DFT results

[ωB97M-V//ωB97X-D3(BJ)] gaseous Co(SiH3), name: (silyl)cobalt: cation relaxation energy (E_relaxed − E_neutral geometry) = -0.20 eV
[transition-state theory on rev-vdW-DF2//r²SCAN+rVV10] bare W(110), reaction HfCl4 → HfCl3* + Cl* at a full inhibitor layer of methanesulfonic acid (bound by MeSO3H → CH3SO3* + ½ H2; 6.1 per nm²), less one molecule per cell,, 1.48 nm² cell, gas at 10 Pa (remark: not checked against measurements; from a constrained structure, not a true saddle; the inhibitors move aside, over an unknown barrier; the top may be a constrained point on the way into the layer; with estimated vibrations): E_a(from adsorbed state, 250 °C) in the Arrhenius rate law = 0.82 eV, log10 of the first-order rate constant for reaction of the adsorbed species, in s⁻¹, at 250 °C = 5.6, log10 of the reverse rate constant in s⁻¹ at 250 °C = 5.9, base-10 logarithm of the per-site forward rate in s⁻¹ at 250 °C, assuming no reverse reaction = 1.3
[LAK on r²SCAN geometries] low-density amorphous InGaZnO4 (5.53 g/cm³), In atom (neighbours O at 2.06, 2.08, 2.08 and 2.09 Å; nearest metal In at 3.16 Å; 2.26 Å from the defect) at an O vacancy (charge +2; the missing O was bonded to 1 In, 1 Ga and 1 Zn; nearest metals Ga at 2.0 Å, Zn at 2.1 Å, In at 2.3 Å, Ga at 2.6 Å and Ga at 3.3 Å) (remark: such values missed their lab check, which had only other elements; a learned potential made the glass; includes a lasting rearrangement of the glass): C_Q (e²qQ/h) of ¹¹⁵In = 299 MHz, asymmetry η_Q of the quadrupole coupling tensor = 0.31
[TASK] model 2 of the a-SiO2/a-InGaZnO4 interface with a nearby O vacancy and added H, 1.7 Å into the amorphous SiO2 from interface 1 (remark: one site in one model; the passivant doesn't stay bonded at the defect; includes a wider rearrangement of the stack; an unsure charge correction; its depth differs with its charge; the same calculation in HSE06 missed its lab check): defect level (+3/-1) above E_V of a-InGaZnO4 = 1.73 eV
[PBEsol] wurtzite AlN with oxygen substituted on 6.25% of anion sites and a compensating cation-vacancy concentration of 2.08% of cation sites, (0001) film at -2% biaxial strain, Al47N45O3 cell (remark: the same calculation in r2SCAN+rVV10 missed its lab check): square of the thickness-mode electromechanical coupling factor k_t = 4.2 %
[r²SCAN+rVV10] Cu2O(100) with 5.6 bridging OH per nm² (a model of copper's native oxide), carrying the product of Mo(CO)6 → Mo(CO)5* + CO, H2 adsorbed, 1.43 nm² cell: change in the cell's dipole moment on adsorption (positive if its positive end points outward) = 0.01 e Å, zero-point energy correction to the adsorption energy = 0.04 eV, harmonic ΔS of adsorption at 250 °C and 1 bar = -59 J/(mol K)
[r²SCAN+rVV10//rev-vdW-DF2] Al(pentane-2,4-dionato)(CH3)2 adsorbate on IrAl(110) with mixed Al/Ir termination, acac: acetylacetonate (remark: the same calculation in rev-vdW-DF2 missed its lab check on binding energies; a bond is so stretched that an adsorbate may be little more than its pieces): Gibbs free energy change on adsorption (harmonic) at 200 °C and 10 Pa = -0.56 eV, Gibbs free energy change on adsorption (harmonic) at 300 °C and 10 Pa = -0.19 eV, Gibbs free energy change on adsorption (harmonic) at 400 °C and 10 Pa = 0.18 eV
[RPBE//rev-vdW-DF2] Al(C2H5)2Cl on Al/Co-terminated CoAl(110) (remark: the same calculation in rev-vdW-DF2 missed its lab check): E_ad (negative = bound) = -0.40 eV, formation energy relative to Al(s), CH4(g), HCl(g) and H2(g) = 1.74 eV
[r²SCAN+rVV10] single Sb atom on freestanding pristine monolayer GaSe, where it lands: Bader charge on the Sb atom = 0.04 e, Hirshfeld spin population of Sb, N↑ − N↓ = 2.71 μB, total spin magnetic moment = 3 μB, nearest-neighbour Sb–Se distance = 3.77 Å
[r²SCAN+rVV10] antipolar Pbca phase of HfO2 with 6.25% of the cations replaced by La, another 3.12% by Ce and 1.56% of the O atoms removed for charge compensation, stress-free, one quasi-random Hf29La2CeO63 cell (remark: not checked against measurements): energy above the polar orthorhombic phase (Pca2_1) = -10.4 meV per formula unit
[CCSD(T)//ωB97X-D3(BJ)] gas-phase dissociative electron attachment e⁻ + InMe(PH3) → In(PH3) + CH3⁻ (remark: not checked against measurements): thermochemical onset at 0 K = 2.24 eV
[r²SCAN+rVV10] Y-doped wurtzite Al0.75Sc0.25N with Y on 8.33% of cation sites, (0001) film at +1% biaxial strain, one quasi-random Al32Sc12Y4N48 cell, uniform polarization reversal through the layered hexagonal structure: ferroelectric polarization P_s along c, half of the total reversal 2P_s = 102.3 μC/cm², mean displacement of the anion sublattice relative to the cation sublattice = 0.993 Å, effective charge per anion over the polarisation reversal path = -3.05 e
[r²SCAN + harmonic transition-state theory] O monovacancy close to the am-Al2O3/beta-Ga2O3(-201) heterointerface, 1.4 Å into the amorphous Al2O3 from interface 1, total charge +1, reaction: H in the O vacancy → the vacancy + H on a nearby anion (remark: one path at one site in one model; only H's modes are counted; no tunnelling; not checked against measurements): k_f,H/k_f,D at 125 °C = 1.7, k_f,H/k_f,D at 400 °C = 1.5
[rev-vdW-DF2] Rh substituting for one Si atom at a depth of 4.5 Å in Si-terminated CoSi2(111): Δz of Rh from the topmost clean-surface atoms (positive outward) = -4.52 Å, off-site displacement of Rh = 0.02 Å, d_min(Rh–Co) = 2.35 Å, d_min(Rh–Si) = 2.68 Å, Rh Bader charge = -0.33 e, largest shift in a host atom's position = 0.06 Å
[ωB97X-D3(BJ)] gaseous GeMe3(StBu)⁻, doublet, anion of: (tert-butanethiolato)trimethylgermane (remark: the ion is at best metastable): vibrational zero-point energy = 6.288 eV
[B2GP-PLYP-D3(BJ)//ωB97X-D3(BJ)] gas-phase ion-pair formation e⁻ + SeMe2 → SeMe⁻ + CH3⁺ + e⁻ (remark: not checked against measurements): thermochemical onset at 0 K = 10.67 eV
[harmonic transition-state theory on RPBE//rev-vdW-DF2] elementary step HCOOH* → COOH* + H* on Mo(110) precovered with 2.3 cyclopentadienyl groups per nm², 1.75 nm² cell: base-10 logarithm of the forward reaction rate constant in s⁻¹ at 200 °C = 12.2, base-10 logarithm of the forward reaction rate constant in s⁻¹ at 300 °C = 12.4, base-10 logarithm of the forward reaction rate constant in s⁻¹ at 400 °C = 12.6, log10(k_rev/s⁻¹) at 300 °C, per site at unit coverages = 5.4
[HSE06 (relaxed in HSE06)] an interstitial O2 molecule in amorphous In-Ga oxide (In:Ga = 1:5), at a site beside a void where it rests at charge 0 as a triplet O2 molecule, with O bonded to no metal, and O bonded to no metal (remark: a learned potential made the glass; not checked against measurements, and a related check on crystals missed; one site in one model; includes a lasting rearrangement of the glass): U_eff = 0.38 eV
[ωB97X-D3(BJ)] gaseous TaFCl2⁻, doublet, anion of: dichlorofluorotantalum: R_Ta–F = 1.882 Å, central atom–ligand distance d(Ta–Cl) = 2.354 Å, Cl–Ta–Cl angle = 108 degrees, narrowest Cl–Ta–F angle = 124 degrees, widest Cl–Ta–F angle = 129 degrees
[B3LYP-D4/C-PCM] neutral Sn–O bond hydrolysis in Sn(OH)3–OSn(OH)3 (SnO2 cluster model) in water, 2 further explicit waters, in pure water, hydrolysis (remark: this method missed its lab check; rough, as its top isn't a saddle; the metal has fewer neighbors than in many solids, so may react far more easily than its film; the metal may hold too few waters; ωB97M-V's barriers on metals are below measured ones; forms with a further bridge, which can be much lower, were left out): Gibbs free energy at 25 °C of the upper point relative to the lower point (points taken from the ωB97M-V barrier) = 35.6 kJ mol⁻¹
[r²SCAN+rVV10] Hf single atom + V_S(top) in free-standing GaS monolayer (remark: this method missed its lab check): E_ads at the most favorable site, referenced to the isolated atom, positive for binding = 6.38 eV, relative energy of the permeation transition state (reference: isolated atom) = -2.49 eV, energy change on moving one Hf atom from the bulk to its most stable site = 0.30 eV, transition-state energy of through-layer migration, bulk hafnium as reference = 4.20 eV, energy of the most strongly bound site measured from the adatom state on the pristine sheet = -5.25 eV, energy at the top of the pass-through path measured from the adatom state on the pristine monolayer = -1.35 eV
[rev-vdW-DF2//r²SCAN+rVV10] NiAl(110) at a terrace F density of 1.1 per nm², etch step *Ni + *F → NiF(g) (the Ni is an adatom, and takes F from the terrace), 0.92 nm² cell (remark: not checked against measurements; another form of the site takes a further ligand with no barrier; its electronic state is in doubt): ΔE‡ = 0.16 eV, energy barrier of the back reaction from the adsorbed products = -0.08 eV
[r²SCAN-D4//ωB97X-D3(BJ)] the gas-phase ion-pair formation e⁻ + CoCp(C2H4) → Co(C2H4)⁺ + Cp⁻ + e⁻ (remark: not checked against measurements): thermochemical onset at 0 K = 8.69 eV
[HSE06] diamond cubic Si in Fd-3m, As on Si's site next to Pt on Si's site, charge -1, spin 1, about C3v symmetry, nucleus: Si with 4 Si at 2.36 to 2.37 Å, 3.8 Å from the atom with the most spin, mean of 6 alike (remark: the ground state is unsure; sensitive to the k-mesh; rough, as it's sensitive to the k-mesh; the isotropic part lacks core polarization): ²⁹Si HFC A_xx (principal value of smallest magnitude) = -17.8 MHz, ²⁹Si A-tensor principal component of second-largest magnitude = -18.9 MHz, largest-magnitude principal value of the ²⁹Si hyperfine tensor = -24.0 MHz
[r²SCAN ΔSCF] bixbyite indium oxide, point defect Hg_In, charge -1, on the In site with 6 O at 2.13 to 2.23 Å, atom: In with 6 O at 2.12 to 2.21 Å, 3.4 Å from the defect (remark: such values missed their lab check, which had only other elements): indium 3d core-electron binding energy minus its value at the same site in the defect-free lattice = -0.44 eV, In 3d core-level binding energy shift relative to the average over In sites in the perfect crystal = -0.48 eV, initial-state component of the indium 3d XPS chemical shift, referenced to the same crystallographic site in the defect-free host = -0.43 eV, screening contribution to the In 3d binding-energy shift with respect to the corresponding site in the pristine crystal = -0.01 eV
[HSE06] F_O in amorphous In-Ga-Zn-O (In:Ga:Zn = 1:3:2), at an O site originally bonded to Ga at 1.86 Å, Ga at 1.87 Å, Ga at 2.19 Å, In at 2.30 Å (remark: a learned potential made the glass; not checked against measurements; one site in one model; the ion has left its site, so it's more like an interstitial near a neutral vacancy): E_CBM - E(-/+) = -0.18 eV
[LC-ωPBE-D3(BJ)/SMD//B3LYP-D4] Si-H scission by OH⁻ (aq., Si(GeH3)2F-H cluster for SiGe), 3 further explicit waters, etchant at 1 mol/L, associative path (remark: this method missed its lab check): Gibbs free energy barrier at 25 °C (largest rise from the reactants or any preceding minimum) = 56.5 kJ mol⁻¹, log10 of the Eyring rate constant per bond (s⁻¹) at 25 °C and 1 M etchant = 2.9
[r²SCAN+rVV10] CH4 on bare NiSi(010), Miller indices referred to the Pnma cell with b as the short axis, coverage 0.89 per nm², intact (remark: the thin slab distorts; the surface is metastable, as it has a lower form): shortest non-bonded adsorbate H to surface Ni distance = 2.31 Å, largest C-H bond length change, adsorbed minus free molecule = 0.009 Å
[r²SCAN with semicore states] amorphous In-Ga-O with In:Ga = 3:1, O atom (bonded to 1 In and 2 Ga at 1.83 to 2.22 Å), defect-free, quenched sample 1 (remark: such values missed their lab check; a learned potential made the glass): nuclear quadrupole coupling constant C_Q of ¹⁷O = 6.27 MHz
[ωB97M-V//ωB97X-D3(BJ)] Cl atom elimination from ZrCl4(CO) upon gas-phase electron capture to leave the ZrCl3(CO)⁻ anion (remark: not checked against measurements): thermochemical onset at 0 K = 2.12 eV
[PBEsol] zinc blende GaN with Sc on 25% of the cation sites, stress-free, one quasi-random Ga36Sc12N48 cell (remark: not checked against measurements): E − E_wz = 46.8 meV per formula unit
[r²SCAN+rVV10] In-doped wurtzite Al0.75Sc0.25N with In on 2.08% of cation sites, stress-free, one quasi-random Al35Sc12InN48 cell, single domain (remark: not checked against measurements): piezoelectric tensor component e33 = 2.16 C/m², piezoelectric tensor component e31 = -0.71 C/m², piezoelectric tensor component e15 = -0.28 C/m², e31,f = -1.81 C/m²